DFT results

We ran ωB97M-V//ωB97X-D3(BJ) on ion-pair production in the gas phase (e + WClBr4 → WClBr3⁺ + Br⁻ + e) (remark: not checked against measurements) and found that its thermodynamic threshold (T = 0 K) is 6.66 eV.
We ran PBE0-D3(BJ)//ωB97X-D3(BJ) on the dissociation of an isolated ZnF(OH) molecule into Zn(OH) and F⁻ upon capture of a free electron (remark: not checked against measurements) and found that its thermodynamic threshold (T = 0 K) is 1.87 eV.
When the gas-phase dissociative electron attachment e⁻ + GeH2Ph → GeH2⁻ + Ph is calculated with CCSD(T)//ωB97X-D3(BJ) (remark: not checked against measurements), the thermodynamic threshold (T = 0 K) is 1.61 eV.
When the gas-phase dissociative ionization e⁻ + Cu(NEt2) → Cu⁺ + NEt2 + 2 e⁻ is calculated with PBE0-D3(BJ)//ωB97X-D3(BJ) (remark: not checked against measurements), the thermodynamic threshold (T = 0 K) is 9.79 eV.
When ion-pair production in the gas phase (e + GeFBr2 → GeBr2⁺ + F⁻ + e) is calculated with PBE0-D3(BJ)//ωB97X-D3(BJ) (remark: not checked against measurements), the thermodynamic threshold (T = 0 K) is 9.55 eV.
We ran PBE0-D3(BJ)//ωB97X-D3(BJ) on the gas-phase dissociative ionization e⁻ + ScH(NHMe)2 → Sc(NHMe)2 + H⁺ + 2 e⁻ (remark: not checked against measurements) and found that its thermodynamic threshold (T = 0 K) is 16.66 eV.
When the gas-phase dissociative ionization e⁻ + GaMe2Ph → GaMe2⁺ + Ph + 2 e⁻ is calculated with r2SCAN-D4//ωB97X-D3(BJ) (remark: not checked against measurements), the thermodynamic threshold (T = 0 K) is 9.46 eV.
We ran PBE0-D3(BJ)//ωB97X-D3(BJ) on the gas-phase dissociative ionization e⁻ + Ti(SiMe3)Cl3 → Ti(SiMe3)Cl2⁺ (rearranged) + Cl + 2 e⁻ (remark: not checked against measurements; a ground state's spin is unsure) and found that its thermodynamic threshold (T = 0 K) is 11.11 eV.
We ran PBE0-D3(BJ)//ωB97X-D3(BJ) on the gas-phase dissociative ionization e⁻ + PH2(NHMe) → PH(NHMe)⁺ + H + 2 e⁻ (remark: not checked against measurements) and found that its thermodynamic threshold (T = 0 K) is 10.14 eV.
We ran ωB97M-V//ωB97X-D3(BJ) on the gas-phase ion-pair formation e⁻ + Si(NMe2)2(OMe) → Si(NMe2)(OMe)⁺ + NMe2⁻ + e⁻ (remark: not checked against measurements) and found that its thermodynamic threshold (T = 0 K) is 9.38 eV.
We ran r2SCAN-D4//ωB97X-D3(BJ) on the gas-phase dissociative ionization e⁻ + MeNH2 → CH3 + NH2⁺ + 2 e⁻ (parent molecule: methylamine) and found that its thermodynamic threshold (T = 0 K) is 14.31 eV.
We ran PBE0-D3(BJ)//ωB97X-D3(BJ) on the gas-phase ion-pair formation e⁻ + LaI2(OH) → LaI2⁺ + OH⁻ + e⁻ (remark: not checked against measurements) and found that its thermodynamic threshold (T = 0 K) is 9.70 eV.
We ran r2SCAN-D4//ωB97X-D3(BJ) on the RuF(NH2)⁺ + F + 2e⁻ channel in electron ionization of gaseous RuF2(NH2) (remark: not checked against measurements; a ground state's spin is unsure) and found that its thermodynamic threshold (T = 0 K) is 12.58 eV.
When the dissociation of an isolated SF2Br molecule into SFBr and F⁻ upon capture of a free electron is calculated with ωB97M-V//ωB97X-D3(BJ) (remark: not checked against measurements), the thermodynamic threshold (T = 0 K) is -1.27 eV.
We ran ωB97M-V//ωB97X-D3(BJ) on the gas-phase ion-pair formation e⁻ + Li(MeCp) → Li⁺ + MeCp⁻ + e⁻ (remark: not checked against measurements) and found that its thermodynamic threshold (T = 0 K) is 7.29 eV.
We ran CCSD(T)//ωB97X-D3(BJ) on the gas-phase dissociative electron attachment e⁻ + ScCl → Sc + Cl⁻ (remark: not checked against measurements; a ground state's spin is unsure) and found that its thermodynamic threshold (T = 0 K) is 1.01 eV.
We ran CCSD(T)//ωB97X-D3(BJ) on the gas-phase dissociative ionization e⁻ + BH2(PH3) → BH2 + PH3⁺ + 2 e⁻ (remark: not checked against measurements) and found that its thermodynamic threshold (T = 0 K) is 11.27 eV.
We ran ωB97M-V//ωB97X-D3(BJ) on the gas-phase ion-pair formation e⁻ + WF5(SMe) → WF4(SMe)⁺ + F⁻ + e⁻ (remark: not checked against measurements) and found that its thermodynamic threshold (T = 0 K) is 9.27 eV.
When the gas-phase ion-pair process e⁻ + SnH(SiH3) → SnH⁺ + SiH3⁻ + e⁻ is calculated with PBE0-D3(BJ)//ωB97X-D3(BJ) (remark: not checked against measurements), the thermodynamic threshold (T = 0 K) is 8.20 eV.
We ran r2SCAN-D4//ωB97X-D3(BJ) on the dissociation of an isolated YOF molecule into YF and O⁻ upon capture of a free electron (remark: not checked against measurements) and found that its thermodynamic threshold (T = 0 K) is 5.22 eV.
We ran r2SCAN-D4//ωB97X-D3(BJ) on the gas-phase dissociative electron attachment e⁻ + O2CH → CO2⁻ + H (parent molecule: the neutral radical of the formato ligand) (remark: not checked against measurements) and found that its thermodynamic threshold (T = 0 K) is 0.10 eV.
We ran r2SCAN-D4//ωB97X-D3(BJ) on ion-pair production in the gas phase (e + BH3(PH3) → BH2(PH3)⁺ + H⁻ + e) (remark: not checked against measurements) and found that its thermodynamic threshold (T = 0 K) is 9.99 eV.
When the gas-phase dissociative ionization e⁻ + SiMe → Si + CH3⁺ + 2 e⁻ is calculated with B2GP-PLYP-D3(BJ)//ωB97X-D3(BJ) (remark: not checked against measurements), the thermodynamic threshold (T = 0 K) is 12.67 eV.
When the gas-phase ion-pair formation e⁻ + SiMe2(OSiMe3)2 → (CH3)2SiOSi(CH3)2OSi(CH3)3⁺ + CH3⁻ + e⁻ (parent molecule: octamethyltrisiloxane) is calculated with r2SCAN-D4//ωB97X-D3(BJ) (remark: not checked against measurements), the thermodynamic threshold (T = 0 K) is 9.46 eV.
When the gas-phase dissociative electron attachment e⁻ + Ni(CO)2(NMe3) → Ni(CO)2⁻ + NMe3 is calculated with ωB97M-V//ωB97X-D3(BJ) (remark: not checked against measurements; the double hybrid and the other functionals disagree), the thermodynamic threshold (T = 0 K) is 0.52 eV.
We ran ωB97M-V//ωB97X-D3(BJ) on the CN⁺ + H + 2e⁻ channel in electron ionization of gaseous HNC (parent molecule: hydrogen isocyanide) and found that its thermodynamic threshold (T = 0 K) is 18.96 eV.
We ran r2SCAN-D4//ωB97X-D3(BJ) on the reaction Be(OH)(g) + e⁻ → Be⁺(g) + OH⁻(g) + e⁻ (remark: not checked against measurements) and found that its thermodynamic threshold (T = 0 K) is 12.00 eV.
We ran CCSD(T)//ωB97X-D3(BJ) on dissociative ionization of gaseous CF2Br into CF2 + Br⁺ + 2 e⁻ by electron impact (remark: not checked against measurements) and found that its thermodynamic threshold (T = 0 K) is 12.98 eV.
When the dissociation of an isolated WCl2(OH) molecule into WCl(OH) and Cl⁻ upon capture of a free electron is calculated with PBE0-D3(BJ)//ωB97X-D3(BJ) (remark: not checked against measurements; a ground state's spin is unsure), the thermodynamic threshold (T = 0 K) is 1.00 eV.
When the gas-phase dissociative ionization e⁻ + Ge(vinyl)2 → Ge(vinyl)⁺ + C2H3 + 2 e⁻ is calculated with PBE0-D3(BJ)//ωB97X-D3(BJ) (remark: not checked against measurements), the thermodynamic threshold (T = 0 K) is 10.01 eV.
We ran r2SCAN-D4//ωB97X-D3(BJ) on the gas-phase dissociative ionization e⁻ + Si(O)MeCl → Si(O)Me⁺ + Cl + 2 e⁻ (remark: not checked against measurements) and found that its thermodynamic threshold (T = 0 K) is 12.77 eV.
When the gas-phase dissociative ionization e⁻ + TiF(OH)3 → Ti(OH)3 + F⁺ + 2 e⁻ is calculated with r2SCAN-D4//ωB97X-D3(BJ) (remark: not checked against measurements), the thermodynamic threshold (T = 0 K) is 23.58 eV.